DFT results

When a freestanding anatase (I41/amd) TiO2 (101) slab with 6 cation layers (2×1 cell, bare faces, 2 scandium in place of titanium and 1 oxygen vacancy per 39 Å² cell, dopants in the middle layers) is calculated with r²SCAN+rVV10 (remark: not checked against measurements), the mean effective coordination number (ECoN) of Sc is 5.95, the mean Sc bond distance is 2.074 Å, the average q_Bader(Sc) is 2.11 e, the minimum distance between scandium atoms is 3.93 Å, the min. V_O–Sc spacing is 3.87 Å and the average change in bond vectors far from the dopants is 0.04 Å.